Computed values

When trigonal Ga₄HfC₄ (P3̄m1) is calculated with r²SCAN, with independent particles, the film's extinction coefficient k at 365 nm is 0.88 and the film's refractive index n at 365 nm is 3.45. We ran r²SCAN, with independent particles on L21 VRu₂Si and found that its film's extinction coefficient k at 365 nm is 3.61 and its film's refractive index n at 365 nm is 4.09. When MnRh4Zn3 (Pmmm) is calculated with r²SCAN, with independent particles, the film's extinction coefficient k at 365 nm is 2.79 and the film's refractive index n at 365 nm is 2.20. We ran r²SCAN, with independent particles on tetragonal NiTiY (P4/nmm) and found that its film's extinction coefficient k at 365 nm is 2.72 and its film's refractive index n at 365 nm is 2.54. We ran r²SCAN, with independent particles on CrB-type YGe (Cmcm) and found that its film's extinction coefficient k at 365 nm is 2.52 and its film's refractive index n at 365 nm is 2.90. We ran r²SCAN with the gap of HSE06, with independent particles on tetragonal Ga₂SiSe (I4̄2d) and found that its film's extinction coefficient k at 365 nm is 1.36 and its film's refractive index n at 365 nm is 3.87. When orthorhombic Co₃Mn₅ (Cmmm) is calculated with r²SCAN+rVV10, with independent particles, the film's extinction coefficient k at 365 nm is 3.23 and the film's refractive index n at 365 nm is 2.85. We ran r²SCAN, with independent particles on orthorhombic TiS₅ (Cmcm) and found that its film's extinction coefficient k at 365 nm is 1.54 and its film's refractive index n at 365 nm is 2.50.